Relaxed structures from a DFT study of interstitial H in amorphous In-Sn oxide (In:Sn = 1:1)

They can include metastable forms and reference structures, such as a clean host or a free molecule. Learned potentials proposed many of the starting structures, and made any amorphous part.

A periodic cell (HIn28O98Sn28, charge +1), relaxed in r2SCAN:
155
Lattice="12.5874 0 0 0 12.5874 0 0 0 12.5874" pbc="T T T"
O 8.007 4.255 0.135
O 7.748 7.181 0.053
O 1.801 7.636 0.217
O 5.878 9.328 0.151
In 9.356 5.831 0.376
O 11.208 7.33 0.506
O 12.298 10.043 0.619
O 3.256 10.131 0.551
O 2.277 4.398 0.686
In 8.297 0.004 0.753
O 6.63 1.393 0.811
O 9.614 1.872 0.827
O 9.639 9.395 0.838
O 10.444 12.056 0.773
O 0.292 0.353 1.087
O 4.128 6.897 1.284
In 7.727 8.889 1.307
O 0.019 2.856 1.401
In 6.35 3.537 1.387
Sn 5.127 10.761 1.416
In 1.503 9.407 1.514
O 0.274 5.524 1.638
Sn 2.236 6.28 1.645
In 2.282 0.026 1.696
O 7.142 10.941 1.834
Sn 11.174 1.08 1.954
In 10.749 10.43 2.287
O 9.716 6.021 2.448
Sn 1.656 3.397 2.478
O 4.272 12.173 2.48
O 2.713 1.786 2.638
O 6.101 5.4 2.622
In 11.632 6.834 2.646
O 8.873 0.271 2.781
O 8.009 3.706 2.832
In 5.275 7.456 2.925
O 1.534 7.833 2.899
O 4.498 9.412 2.878
O 1.721 11.001 2.884
O 7.356 7.721 2.988
O 5.064 3.132 3.182
O 2.582 5.081 3.26
O 11.521 12.096 3.27
Sn 7.984 5.769 3.372
O 10.635 2.176 3.561
Sn 8.541 2.013 3.661
O 11.629 8.738 3.652
O 9.209 9.951 3.717
In 4.548 1.225 3.784
In 7.725 11.485 3.984
O 6.642 0.922 4.141
O 0.88 3.413 4.332
O 0.042 6.211 4.501
In 3.793 10.689 4.497
Sn 5.356 4.524 4.579
In 0.384 11.5 4.582
O 4.648 6.496 4.652
Sn 0.839 8.181 4.846
O 6.004 10.723 4.797
O 3.308 0.084 5.072
O 7.181 5.423 5.126
Sn 1.744 5.095 5.175
In 11.841 2.481 5.278
Sn 10.107 9.08 5.32
O 1.605 9.949 5.267
O 9.462 7.091 5.449
O 8.29 2.544 5.487
O 0.408 0.75 5.592
O 10.592 4.081 5.727
O 3.488 4.25 5.713
O 2.264 7.034 5.801
O 11.19 10.795 5.771
O 8.592 12.423 5.78
O 5.755 3.164 6.106
In 11.212 5.938 6.15
O 11.889 8.045 6.233
In 6.88 1.215 6.288
Sn 4.281 7.46 6.389
O 4.061 9.566 6.359
O 6.214 8.027 6.586
O 8.637 9.653 6.627
In 2.092 0.862 6.745
In 6.333 10.165 6.741
O 0.594 4.592 6.762
In 7.77 6.664 6.809
Sn 10.224 12.161 6.894
O 10.678 1.618 7.111
In 9.272 3.263 7.082
O 5.775 12.29 7.212
O 3.812 1.787 7.484
Sn 4.4 3.714 7.497
O 5.052 5.746 7.528
O 8.04 4.777 7.741
O 2.704 11.976 8.09
O 7.837 2.027 8.239
In 3.019 9.85 8.235
O 10.855 6.2 8.26
O 3.717 7.845 8.311
In 12.225 7.787 8.325
O 1.004 9.426 8.337
O 11.85 12.162 8.255
O 10.797 9.437 8.43
O 1.108 2.032 8.52
O 9.101 11.779 8.57
Sn 4.493 0.25 8.654
Sn 1.044 4.226 8.697
O 8.239 7.629 8.653
Sn 8.823 9.617 8.672
O 3.007 4.315 8.846
O 6.897 10.178 8.818
O 1.052 6.315 8.961
In 11.608 1.539 9.118
O 11.758 3.726 9.25
O 5.353 3.494 9.284
Sn 12.263 10.538 9.334
Sn 7.281 3.86 9.382
Sn 4.933 6.638 9.353
Sn 8.171 0.585 9.732
O 4.295 10.954 9.75
O 6.13 0.323 9.878
O 9.149 4.135 10.097
Sn 10.833 5.303 10.076
O 6.64 5.694 10.105
O 3.856 1.409 10.314
O 9.851 1.48 10.377
O 5.802 8.114 10.475
O 12.206 8.492 10.499
In 1.774 1.368 10.59
Sn 7.774 7.338 10.614
In 1.47 7.333 10.747
O 2.909 8.965 10.713
O 8.778 9.182 10.741
O 1.048 11.212 10.72
In 6.304 10.604 10.77
O 7.378 2.304 10.893
O 1.506 3.487 10.932
In 3.662 3.996 10.925
O 3.7 6.163 10.889
O 10.967 10.83 10.898
O 12.384 1.002 11.019
O 9.763 6.728 11.001
O 12.54 5.82 11.296
Sn 3.001 10.964 11.322
O 7.926 11.938 11.377
Sn 5.56 1.292 11.668
Sn 9.211 2.904 11.78
Sn 10.652 8.939 11.756
O 10.792 4.231 12.097
In 4.251 8.017 12.123
Sn 12.135 11.898 12.149
O 2.531 0.128 12.207
O 5.108 11.847 12.176
O 4.906 3.12 12.317
Sn 0.269 4.234 12.509
H 11.854 6.805 12.554

A periodic cell (HIn28O98Sn28, charge +1), relaxed in HSE06:
155
Lattice="12.5874 0 0 0 12.5874 0 0 0 12.5874" pbc="T T T"
O 7.747 7.186 0.024
O 8.008 4.233 0.128
O 5.848 9.338 0.138
O 1.726 7.643 0.254
In 9.337 5.819 0.351
O 11.148 7.338 0.502
O 12.264 10.044 0.626
O 3.221 10.186 0.583
O 2.237 4.43 0.735
In 8.285 12.581 0.743
O 6.625 1.388 0.781
O 9.607 1.851 0.803
O 10.436 12.052 0.776
O 9.61 9.419 0.856
O 0.267 0.387 1.071
O 4.075 6.938 1.296
In 7.698 8.886 1.269
O 0.018 2.885 1.422
In 6.333 3.513 1.366
Sn 5.108 10.766 1.407
In 1.484 9.421 1.522
In 2.271 0.04 1.672
O 0.23 5.565 1.651
Sn 2.188 6.305 1.671
O 7.121 10.93 1.826
Sn 11.147 1.067 1.946
In 10.723 10.432 2.305
O 9.672 6.003 2.431
Sn 1.647 3.406 2.499
O 4.264 12.191 2.451
O 2.695 1.793 2.628
O 6.06 5.381 2.583
In 11.574 6.826 2.671
O 8.841 0.27 2.771
O 7.969 3.676 2.816
O 1.663 11.039 2.847
In 5.241 7.462 2.922
O 7.316 7.698 2.927
O 1.553 7.865 2.921
O 4.522 9.44 2.896
O 5.061 3.13 3.194
O 2.547 5.098 3.273
Sn 7.925 5.745 3.298
O 11.508 12.095 3.261
O 10.61 2.158 3.55
Sn 8.513 2 3.653
O 11.614 8.718 3.662
In 4.545 1.222 3.756
O 9.22 9.953 3.758
In 7.734 11.476 3.989
O 6.633 0.92 4.147
O 0.877 3.424 4.354
O 0.04 6.222 4.512
In 3.849 10.697 4.524
Sn 5.356 4.52 4.583
In 0.38 11.506 4.566
O 4.675 6.495 4.657
Sn 0.845 8.182 4.847
O 6.038 10.721 4.834
O 3.345 0.081 5.061
O 7.19 5.434 5.079
In 11.833 2.454 5.247
Sn 1.748 5.11 5.186
O 1.595 9.957 5.237
Sn 10.13 9.088 5.351
O 8.291 2.532 5.474
O 9.507 7.118 5.519
O 0.443 0.757 5.569
O 3.493 4.261 5.711
O 10.65 4.064 5.782
O 2.289 7.043 5.783
O 11.188 10.811 5.777
O 8.591 12.424 5.785
O 5.761 3.183 6.109
In 11.241 5.938 6.178
In 6.88 1.205 6.282
O 11.93 8.052 6.254
O 4.071 9.55 6.345
Sn 4.297 7.456 6.392
O 6.229 8.014 6.595
In 2.114 0.865 6.728
O 8.665 9.679 6.654
O 0.633 4.671 6.795
In 7.795 6.659 6.793
In 6.376 10.149 6.762
Sn 10.209 12.149 6.907
O 10.68 1.592 7.103
In 9.276 3.24 7.06
O 5.788 12.288 7.228
O 3.823 1.787 7.474
Sn 4.401 3.715 7.489
O 5.024 5.751 7.531
O 8.063 4.768 7.713
O 2.73 11.972 8.046
O 7.845 2.019 8.23
In 3.021 9.858 8.197
O 10.91 6.19 8.285
In 12.247 7.789 8.346
O 3.762 7.875 8.311
O 11.838 12.151 8.265
O 1.023 9.428 8.393
O 10.819 9.442 8.435
O 1.12 2.045 8.526
Sn 4.492 0.25 8.647
O 8.259 7.638 8.638
O 9.095 11.776 8.577
Sn 1.056 4.251 8.713
Sn 8.849 9.611 8.692
O 3.012 4.288 8.845
O 6.921 10.162 8.838
O 1.08 6.335 9.021
In 11.625 1.535 9.106
O 5.373 3.506 9.258
O 11.793 3.721 9.267
Sn 4.961 6.647 9.342
Sn 12.261 10.544 9.349
Sn 7.299 3.856 9.352
Sn 8.176 0.587 9.731
O 4.258 10.95 9.753
O 6.131 0.313 9.869
O 9.165 4.087 10.066
Sn 10.838 5.271 10.084
O 6.675 5.696 10.052
O 3.865 1.394 10.299
O 9.857 1.469 10.369
O 5.836 8.095 10.469
O 12.178 8.495 10.523
In 1.786 1.409 10.6
Sn 7.803 7.327 10.589
O 8.845 9.144 10.738
In 1.428 7.37 10.799
O 2.933 8.932 10.788
In 6.276 10.637 10.752
O 1.035 11.148 10.764
O 7.38 2.295 10.872
In 3.693 4 10.894
O 3.776 6.14 10.886
O 10.973 10.847 10.906
O 12.411 0.964 10.979
O 1.536 3.504 10.969
O 9.726 6.642 10.985
O 12.518 5.812 11.313
Sn 2.986 10.947 11.335
O 7.913 11.939 11.37
Sn 5.562 1.284 11.646
Sn 9.21 2.891 11.764
Sn 10.671 8.991 11.802
O 10.79 4.203 12.09
In 4.3 7.972 12.105
O 2.513 0.127 12.184
O 5.101 11.851 12.166
Sn 12.136 11.906 12.152
O 4.9 3.103 12.294
Sn 0.262 4.254 12.536
H 11.805 6.819 12.567

A periodic cell (HIn28O98Sn28, charge -1), relaxed in r2SCAN:
155
Lattice="12.5874 0 0 0 12.5874 0 0 0 12.5874" pbc="T T T"
O 8.047 4.244 0.048
O 7.704 7.189 0.089
O 5.787 9.292 0.184
Sn 12.41 4.449 0.252
O 1.638 7.675 0.335
In 9.345 5.895 0.487
O 1.951 4.405 0.729
O 10.794 7.553 0.701
O 12.219 10.094 0.714
O 3.112 10.318 0.655
In 8.314 12.511 0.75
O 6.63 1.336 0.795
O 9.418 9.875 0.784
O 10.5 12.221 0.752
O 9.534 1.944 0.917
H 10.708 4.77 0.969
O 0.342 0.441 1.058
In 6.383 3.509 1.311
O 4.033 6.867 1.268
In 7.713 8.905 1.318
Sn 5.063 10.755 1.429
In 2.304 0.006 1.646
O 12.448 2.902 1.619
In 1.446 9.439 1.604
Sn 2.134 6.312 1.716
Sn 11.202 1.187 1.947
O 0.185 5.705 1.868
O 7.048 10.933 1.869
In 10.668 10.552 2.338
Sn 1.622 3.378 2.517
O 4.267 12.212 2.479
O 2.668 1.767 2.648
O 6.031 5.414 2.573
O 9.61 6.093 2.659
In 11.451 7.024 2.659
O 8.838 0.211 2.789
O 7.922 3.705 2.834
In 5.18 7.491 2.886
O 4.416 9.438 2.892
O 1.699 11.059 2.948
O 7.246 7.762 2.988
O 1.667 7.916 3.018
O 5.025 3.124 3.09
O 2.587 5.071 3.267
O 11.536 12.181 3.261
Sn 7.864 5.798 3.391
Sn 8.5 2 3.625
O 10.567 2.167 3.6
O 11.66 8.852 3.719
In 4.533 1.247 3.788
O 9.19 9.925 3.766
In 7.679 11.466 3.984
O 6.629 0.928 4.13
O 0.872 3.435 4.387
Sn 5.279 4.528 4.483
O 0.04 6.286 4.542
In 3.744 10.715 4.519
O 4.609 6.52 4.614
In 0.358 11.527 4.601
O 5.963 10.729 4.805
Sn 0.846 8.214 4.903
O 3.319 0.119 5.096
O 7.083 5.418 5.128
Sn 1.731 5.149 5.183
In 11.806 2.47 5.278
O 1.587 9.999 5.346
Sn 10.114 9.081 5.386
O 8.332 2.501 5.481
O 9.47 7.105 5.548
O 0.409 0.775 5.592
O 3.494 4.268 5.651
O 10.615 4.081 5.784
O 2.292 7.072 5.843
O 11.166 10.827 5.77
O 8.539 12.362 5.814
O 5.73 3.118 5.98
In 11.246 5.94 6.205
In 6.891 1.202 6.278
O 11.898 8.083 6.295
Sn 4.314 7.479 6.367
O 4.059 9.574 6.353
O 6.244 8.059 6.507
O 8.641 9.659 6.675
In 6.368 10.177 6.744
In 2.087 0.903 6.758
O 0.649 4.724 6.804
In 7.732 6.626 6.817
Sn 10.186 12.135 6.931
O 10.652 1.57 7.112
In 9.284 3.236 7.108
O 5.78 12.269 7.209
Sn 4.45 3.72 7.403
O 3.848 1.793 7.472
O 5.175 5.777 7.465
O 7.984 4.721 7.699
O 2.708 11.975 8.06
O 7.81 1.956 8.222
In 2.984 9.847 8.185
O 10.839 6.204 8.303
O 3.78 7.864 8.304
O 11.827 12.144 8.286
In 12.208 7.77 8.4
O 0.993 9.418 8.421
O 10.793 9.436 8.428
O 1.163 2.015 8.466
Sn 4.491 0.231 8.638
O 3.105 4.497 8.649
O 9.076 11.709 8.59
Sn 1.134 4.247 8.732
O 8.2 7.583 8.659
Sn 8.823 9.552 8.72
O 6.897 10.13 8.841
O 11.772 3.709 8.921
In 11.615 1.563 9.117
O 1.054 6.346 9.081
O 5.365 3.455 9.211
Sn 4.969 6.614 9.312
Sn 7.288 3.801 9.371
Sn 12.22 10.529 9.394
Sn 8.15 0.511 9.737
O 4.241 10.901 9.74
O 6.12 0.231 9.876
O 9.19 3.911 9.931
Sn 10.869 5.119 10.041
O 6.645 5.624 10.102
O 3.913 1.409 10.278
O 9.845 1.316 10.403
O 5.862 8.065 10.473
In 1.817 1.466 10.577
Sn 7.83 7.227 10.634
O 12.124 8.525 10.568
O 1.702 3.563 10.705
In 3.772 3.961 10.761
O 8.875 9.041 10.763
In 6.248 10.545 10.768
O 1.017 11.094 10.817
O 12.459 0.952 10.93
O 7.363 2.237 10.881
O 3.813 6.103 10.882
In 1.299 7.336 10.911
O 2.91 8.895 10.862
O 9.653 6.38 11.006
O 10.943 10.876 10.954
O 12.427 5.756 11.327
Sn 2.976 10.934 11.341
O 7.886 11.856 11.389
O 11.12 3.573 11.539
Sn 5.557 1.243 11.662
Sn 9.246 2.828 11.745
Sn 10.661 9.04 11.946
O 2.549 0.173 12.137
In 4.321 7.885 12.075
O 5.071 11.799 12.165
Sn 12.159 11.956 12.155
O 4.918 3.103 12.28

A periodic cell (HIn28O98Sn28, charge -1), relaxed in HSE06:
155
Lattice="12.5874 0 0 0 12.5874 0 0 0 12.5874" pbc="T T T"
O 7.698 7.198 0.05
O 8.045 4.232 0.054
O 5.768 9.303 0.168
Sn 12.343 4.483 0.322
O 1.538 7.681 0.381
In 9.321 5.902 0.46
O 10.769 7.549 0.689
O 12.197 10.101 0.73
O 3.101 10.331 0.664
In 8.305 12.518 0.745
O 6.635 1.34 0.768
O 1.873 4.437 0.767
O 9.408 9.854 0.802
O 10.488 12.216 0.757
O 9.532 1.928 0.894
O 0.319 0.468 1.038
H 10.659 4.776 1.032
In 6.37 3.489 1.297
O 3.971 6.91 1.268
In 7.679 8.908 1.277
Sn 5.049 10.765 1.417
In 2.288 0.03 1.624
In 1.434 9.457 1.615
O 12.419 2.914 1.659
Sn 2.08 6.333 1.741
Sn 11.185 1.187 1.939
O 0.132 5.734 1.922
O 7.03 10.928 1.862
In 10.645 10.566 2.34
O 4.26 12.244 2.426
Sn 1.598 3.392 2.534
O 5.989 5.396 2.545
O 2.65 1.79 2.623
O 9.552 6.117 2.641
In 11.386 7.048 2.662
O 8.805 0.216 2.782
O 7.892 3.687 2.823
In 5.131 7.502 2.878
O 7.191 7.75 2.922
O 4.428 9.473 2.906
O 1.657 11.097 2.91
O 1.668 7.939 3.033
O 5.025 3.12 3.105
O 2.55 5.086 3.274
Sn 7.805 5.794 3.329
O 11.527 12.186 3.251
Sn 8.479 1.994 3.618
O 10.544 2.146 3.6
O 11.643 8.83 3.741
In 4.527 1.241 3.756
O 9.204 9.937 3.794
In 7.683 11.459 3.987
O 6.617 0.925 4.137
O 0.874 3.441 4.408
Sn 5.281 4.526 4.485
O 0.052 6.287 4.58
O 4.633 6.524 4.615
In 3.784 10.715 4.55
In 0.356 11.534 4.583
O 5.989 10.725 4.836
Sn 0.851 8.206 4.911
O 3.344 0.113 5.076
O 7.089 5.434 5.09
Sn 1.734 5.155 5.201
In 11.808 2.449 5.255
O 1.58 10.001 5.304
Sn 10.14 9.091 5.404
O 8.325 2.491 5.466
O 0.439 0.777 5.576
O 3.504 4.278 5.642
O 9.512 7.127 5.592
O 10.669 4.064 5.83
O 2.318 7.076 5.831
O 11.167 10.842 5.775
O 8.54 12.363 5.817
O 5.741 3.138 5.983
In 11.269 5.939 6.23
In 6.889 1.192 6.269
O 11.93 8.092 6.318
O 4.061 9.556 6.349
Sn 4.33 7.473 6.37
O 6.258 8.052 6.524
O 8.668 9.677 6.691
In 2.102 0.897 6.755
O 0.688 4.759 6.842
In 7.758 6.627 6.798
In 6.403 10.166 6.76
Sn 10.175 12.127 6.939
O 10.657 1.55 7.107
In 9.286 3.214 7.076
O 5.794 12.266 7.221
Sn 4.454 3.717 7.389
O 3.86 1.789 7.462
O 5.168 5.778 7.458
O 8.019 4.719 7.671
O 2.747 11.961 8.023
O 7.823 1.955 8.21
In 2.99 9.84 8.171
O 10.896 6.188 8.327
O 3.812 7.872 8.303
O 11.81 12.127 8.297
In 12.236 7.769 8.418
O 10.808 9.431 8.444
O 1.178 1.996 8.465
O 1.008 9.425 8.457
Sn 4.497 0.229 8.631
O 3.121 4.488 8.632
O 8.227 7.592 8.641
O 9.071 11.712 8.594
Sn 8.843 9.551 8.73
Sn 1.161 4.258 8.756
O 6.916 10.12 8.854
O 11.825 3.696 8.983
In 11.636 1.551 9.105
O 1.069 6.35 9.143
O 5.393 3.462 9.181
Sn 7.315 3.803 9.336
Sn 5 6.613 9.295
Sn 12.216 10.526 9.408
Sn 8.16 0.522 9.734
O 4.213 10.887 9.756
O 6.129 0.223 9.865
O 9.201 3.904 9.923
O 6.687 5.628 10.046
Sn 10.885 5.103 10.059
O 3.928 1.385 10.267
O 9.849 1.329 10.39
O 5.886 8.047 10.458
In 1.829 1.469 10.574
Sn 7.85 7.226 10.604
O 12.106 8.524 10.584
O 1.773 3.549 10.687
In 3.823 3.949 10.723
O 8.905 9.025 10.756
In 6.236 10.58 10.753
O 1.001 11.054 10.846
O 12.479 0.918 10.902
O 7.366 2.237 10.857
O 3.905 6.068 10.874
O 2.908 8.856 10.924
O 9.643 6.349 10.993
In 1.254 7.348 10.965
O 10.947 10.872 10.966
Sn 2.955 10.903 11.349
O 12.417 5.734 11.36
O 7.881 11.873 11.386
Sn 5.568 1.231 11.643
O 11.09 3.594 11.586
Sn 9.235 2.828 11.736
Sn 10.659 9.052 11.962
O 2.535 0.152 12.116
In 4.366 7.849 12.053
O 5.078 11.808 12.158
Sn 12.15 11.957 12.159
O 4.927 3.08 12.259

A periodic cell (HIn28O98Sn28, charge +1), relaxed in r2SCAN:
155
Lattice="12.5874 0 0 0 12.5874 0 0 0 12.5874" pbc="T T T"
O 8.001 4.29 0.136
O 7.734 7.215 0.082
O 1.81 7.643 0.154
O 5.86 9.339 0.162
In 9.382 5.869 0.414
O 3.204 10.186 0.582
O 2.233 4.416 0.695
O 10.782 7.511 0.682
O 12.189 10.061 0.681
O 10.512 12.221 0.73
O 6.643 1.365 0.807
O 9.415 9.895 0.823
In 8.321 12.524 0.766
O 9.546 1.941 0.92
O 0.352 0.435 1.029
O 4.112 6.895 1.292
In 7.723 8.899 1.348
O 12.569 2.925 1.415
In 6.33 3.525 1.377
Sn 5.083 10.75 1.441
In 1.448 9.413 1.473
O 0.221 5.631 1.567
Sn 2.194 6.316 1.627
In 2.297 0.014 1.668
Sn 11.243 1.21 1.899
O 7.056 10.939 1.891
In 10.677 10.574 2.366
Sn 1.663 3.407 2.471
O 9.739 5.841 2.538
O 4.245 12.176 2.497
O 2.674 1.773 2.648
O 6.076 5.397 2.629
In 11.549 6.924 2.577
O 8.853 0.185 2.8
O 1.658 11.005 2.845
O 7.909 3.658 2.855
In 5.269 7.453 2.932
O 1.517 7.869 2.87
O 4.468 9.401 2.902
O 7.362 7.699 3.001
O 5.007 3.134 3.172
O 2.554 5.115 3.242
O 11.559 12.216 3.248
Sn 7.972 5.729 3.37
O 10.608 2.201 3.542
Sn 8.531 1.969 3.605
O 11.616 8.797 3.683
In 4.506 1.229 3.799
O 9.18 9.951 3.763
In 7.649 11.462 3.993
O 6.598 0.895 4.136
O 0.858 3.444 4.312
O 0.023 6.255 4.466
In 3.786 10.671 4.543
Sn 5.349 4.523 4.565
In 0.402 11.543 4.558
O 4.657 6.505 4.667
Sn 0.821 8.205 4.822
O 5.977 10.656 4.848
O 3.276 0.066 5.089
O 7.178 5.42 5.135
Sn 1.728 5.126 5.152
In 11.82 2.491 5.25
Sn 10.127 9.085 5.337
O 1.598 9.972 5.27
O 8.31 2.469 5.452
O 9.473 7.109 5.483
O 0.408 0.785 5.582
O 10.588 4.085 5.739
O 3.473 4.256 5.69
O 2.261 7.06 5.776
O 11.188 10.831 5.753
O 8.506 12.355 5.82
O 5.751 3.158 6.089
In 11.224 5.947 6.129
In 6.855 1.203 6.274
O 11.909 8.073 6.261
Sn 4.271 7.46 6.4
O 4.044 9.556 6.403
O 0.59 4.633 6.747
O 6.207 8.026 6.662
O 8.704 9.655 6.694
In 2.066 0.865 6.77
In 7.785 6.673 6.816
In 6.374 10.161 6.795
Sn 10.181 12.165 6.867
In 9.235 3.26 7.046
O 10.637 1.606 7.096
O 5.758 12.271 7.216
O 3.817 1.775 7.467
Sn 4.385 3.711 7.468
O 5.046 5.737 7.511
O 8.027 4.775 7.738
O 2.664 11.979 8.138
O 7.821 2.003 8.231
O 11.891 12.205 8.18
O 10.876 6.184 8.253
O 3.708 7.821 8.336
In 12.223 7.774 8.35
In 3.034 9.843 8.269
O 1.111 2.05 8.496
O 1.025 9.37 8.549
O 10.878 9.424 8.539
O 9.17 11.773 8.61
Sn 4.492 0.25 8.656
Sn 1.035 4.241 8.681
O 8.261 7.632 8.673
Sn 8.882 9.602 8.735
O 2.998 4.31 8.818
O 1.121 6.355 8.891
O 6.959 10.193 8.857
In 11.576 1.558 9.091
O 11.747 3.702 9.175
O 5.341 3.501 9.26
Sn 4.989 6.637 9.33
Sn 12.294 10.658 9.305
Sn 7.272 3.833 9.37
Sn 8.177 0.574 9.743
O 4.315 10.957 9.734
O 6.134 0.307 9.882
O 9.153 4.002 10.039
Sn 10.776 5.221 10.039
O 6.652 5.673 10.105
O 3.878 1.441 10.298
O 9.857 1.435 10.438
O 5.839 8.101 10.476
In 1.791 1.411 10.565
Sn 7.804 7.31 10.638
In 1.691 7.264 10.663
O 3.014 8.964 10.733
O 12.069 8.194 10.765
O 8.829 9.144 10.789
In 6.313 10.59 10.791
O 1.052 11.086 10.812
O 12.422 0.925 10.911
O 7.357 2.295 10.898
O 1.513 3.509 10.924
In 3.692 3.955 10.868
O 3.728 6.145 10.862
O 11.032 10.798 10.902
O 9.677 6.564 10.977
O 12.555 5.767 11.13
H 12.023 7.277 11.164
Sn 3.043 10.978 11.332
O 7.924 11.922 11.386
Sn 5.569 1.276 11.675
Sn 9.178 2.897 11.815
Sn 10.589 9.069 11.984
O 10.796 4.194 12.057
In 4.322 7.986 12.135
O 2.546 0.158 12.162
O 5.082 11.829 12.174
Sn 12.166 11.922 12.153
O 4.897 3.108 12.318
Sn 0.236 4.323 12.504

A periodic cell (HIn28O98Sn28, charge +1), relaxed in HSE06:
155
Lattice="12.5874 0 0 0 12.5874 0 0 0 12.5874" pbc="T T T"
O 7.728 7.215 0.05
O 8.007 4.279 0.141
O 5.851 9.363 0.144
O 1.748 7.638 0.186
In 9.369 5.87 0.395
O 3.196 10.208 0.599
O 2.199 4.438 0.73
O 10.776 7.486 0.675
O 12.179 10.053 0.697
O 10.496 12.197 0.738
O 6.638 1.376 0.78
O 9.421 9.846 0.843
In 8.31 12.542 0.758
O 9.556 1.919 0.876
O 0.321 0.456 1.006
O 4.073 6.938 1.302
In 7.696 8.899 1.307
O 12.56 2.933 1.432
In 6.321 3.51 1.363
Sn 5.075 10.766 1.43
In 1.446 9.424 1.484
In 2.279 0.04 1.647
O 0.194 5.635 1.597
Sn 2.16 6.33 1.647
Sn 11.217 1.193 1.891
O 7.048 10.939 1.882
In 10.663 10.562 2.369
O 4.239 12.209 2.448
Sn 1.64 3.421 2.49
O 9.691 5.859 2.526
O 2.655 1.792 2.634
O 6.041 5.384 2.605
In 11.511 6.916 2.587
O 8.821 0.206 2.789
O 7.889 3.641 2.84
O 1.614 11.046 2.805
In 5.239 7.464 2.936
O 7.321 7.686 2.942
O 1.525 7.888 2.883
O 4.496 9.438 2.917
O 5.012 3.133 3.187
O 11.543 12.207 3.236
O 2.526 5.127 3.252
Sn 7.918 5.719 3.314
O 10.589 2.182 3.534
Sn 8.51 1.969 3.613
O 11.6 8.77 3.696
In 4.505 1.228 3.766
O 9.194 9.964 3.796
In 7.66 11.462 3.992
O 6.59 0.898 4.145
O 0.853 3.455 4.334
O 0.022 6.26 4.483
In 0.395 11.546 4.538
Sn 5.345 4.523 4.57
In 3.836 10.679 4.57
O 4.676 6.509 4.673
Sn 0.821 8.202 4.822
O 6.011 10.666 4.884
O 3.316 0.066 5.074
O 7.178 5.434 5.097
In 11.816 2.467 5.226
Sn 1.73 5.139 5.164
O 1.587 9.976 5.225
O 8.297 2.475 5.449
Sn 10.146 9.094 5.36
O 9.504 7.135 5.547
O 0.442 0.788 5.56
O 3.476 4.272 5.692
O 10.641 4.068 5.793
O 2.279 7.068 5.761
O 11.186 10.843 5.76
O 8.51 12.371 5.816
O 5.75 3.178 6.094
In 11.24 5.95 6.153
In 6.85 1.199 6.27
O 11.939 8.078 6.278
Sn 4.282 7.461 6.404
O 4.043 9.542 6.389
O 6.22 8.021 6.66
O 8.736 9.693 6.721
In 2.088 0.867 6.752
O 0.625 4.691 6.776
In 7.796 6.668 6.807
In 6.416 10.154 6.814
Sn 10.162 12.148 6.881
In 9.242 3.24 7.032
O 10.637 1.579 7.088
O 5.772 12.274 7.238
O 3.823 1.777 7.464
Sn 4.382 3.713 7.464
O 5.016 5.745 7.52
O 8.046 4.767 7.713
O 2.691 11.977 8.095
O 7.828 2.006 8.226
In 3.033 9.853 8.239
O 11.866 12.185 8.193
O 10.931 6.179 8.277
O 3.743 7.851 8.335
In 12.257 7.776 8.362
O 1.117 2.053 8.499
O 1.037 9.389 8.565
O 10.895 9.415 8.561
O 9.153 11.775 8.618
Sn 4.489 0.253 8.655
Sn 1.04 4.252 8.692
O 8.275 7.64 8.661
O 2.996 4.282 8.822
Sn 8.902 9.598 8.756
O 1.144 6.364 8.945
O 6.972 10.172 8.878
In 11.592 1.55 9.076
O 5.354 3.513 9.24
O 11.773 3.696 9.199
Sn 7.284 3.837 9.344
Sn 4.989 6.639 9.329
Sn 12.293 10.659 9.323
Sn 8.182 0.59 9.743
O 4.28 10.958 9.742
O 6.135 0.308 9.878
O 9.155 4.004 10.028
Sn 10.79 5.208 10.048
O 6.67 5.677 10.059
O 3.877 1.427 10.29
O 9.859 1.452 10.417
O 5.852 8.074 10.475
In 1.788 1.425 10.575
Sn 7.816 7.304 10.614
In 1.691 7.266 10.714
O 12.069 8.174 10.782
O 3.035 8.933 10.792
O 8.864 9.117 10.788
In 6.295 10.638 10.777
O 1.04 11.024 10.846
O 12.438 0.851 10.863
O 7.36 2.3 10.878
In 3.7 3.951 10.851
O 3.752 6.131 10.86
O 11.038 10.775 10.919
O 1.532 3.5 10.958
O 9.668 6.533 10.964
O 12.55 5.746 11.147
H 12.019 7.26 11.17
Sn 3.024 10.954 11.342
O 7.917 11.942 11.383
Sn 5.569 1.278 11.656
Sn 9.177 2.904 11.796
Sn 10.601 9.053 11.999
O 2.524 0.14 12.143
O 10.794 4.184 12.056
In 4.372 7.962 12.127
O 5.08 11.845 12.165
Sn 12.156 11.902 12.161
O 4.896 3.101 12.296
Sn 0.225 4.329 12.532
